HSE06 with r2SCAN's spin-orbit shift predicts that SiH on In2Se3-oct (remark: unreliable, as it has next to no gap) has a computed bandgap of the bottom layer of 1.50 eV and a computed bandgap of the top layer of 2.91 eV.
HSE06 with r2SCAN's spin-orbit shift predicts that the 2D heterostructure PtS₂/SnS has a computed bandgap of the bottom layer of 2.13 eV and a computed bandgap of the top layer of 2.62 eV.
HSE06 with r2SCAN's spin-orbit shift predicts that PtO2 on MgAl2S4 has a computed bandgap of the bottom layer of 3.02 eV and a computed bandgap of the top layer of 3.43 eV.
HSE06 with r2SCAN's spin-orbit shift gives the 2D heterostructure TiNBr/GaSe a computed bandgap of the bottom layer of 2.98 eV and a computed bandgap of the top layer of 1.60 eV.
HSE06 with r2SCAN's spin-orbit shift predicts that In2Se3-up on GaS has a computed bandgap of the bottom layer of 3.30 eV and a computed bandgap of the top layer of 1.50 eV.
HSE06 with r2SCAN's spin-orbit shift predicts that the 2D heterostructure WSSe/PdS₂ has a computed bandgap of the bottom layer of 2.21 eV and a computed bandgap of the top layer of 1.90 eV.
HSE06 with r2SCAN's spin-orbit shift gives the 2D heterostructure ZrSSe/BiBrTe a computed bandgap of the bottom layer of 1.41 eV and a computed bandgap of the top layer of 1.38 eV.
HSE06 with r2SCAN's spin-orbit shift gives the 2D heterostructure MgPSe₃/ZrSSe a computed bandgap of the bottom layer of 1.38 eV and a computed bandgap of the top layer of 3.04 eV.
HSE06 with r2SCAN's spin-orbit shift predicts that the 2D heterostructure In2Se3-oct/MoO₃ (remark: unreliable, as it has next to no gap) has a computed bandgap of the bottom layer of 3.04 eV and a computed bandgap of the top layer of 1.50 eV.
HSE06 with r2SCAN's spin-orbit shift predicts that the 2D heterostructure PtTeSe/W₀.₇₅Mo₀.₂₅Te₂ has a computed bandgap of the bottom layer of 1.22 eV and a computed bandgap of the top layer of 1.13 eV.
HSE06 with r2SCAN's spin-orbit shift predicts that the 2D heterostructure ZrS₂/W₀.₅Mo₀.₅Se₂ has a computed bandgap of the bottom layer of 1.76 eV and a computed bandgap of the top layer of 1.98 eV.
HSE06 with r2SCAN's spin-orbit shift gives the 2D heterostructure MgAl₂S₄/BiTeCl a computed bandgap of the bottom layer of 1.54 eV and a computed bandgap of the top layer of 3.02 eV.